{"compound": "SnSiTe", "space_group": "P4/nmm", "system": "Br substituting for Te, 1 in 8", "method": "rVV10", "remark": "doubtful", "substitutional energy [eV]": -1.28}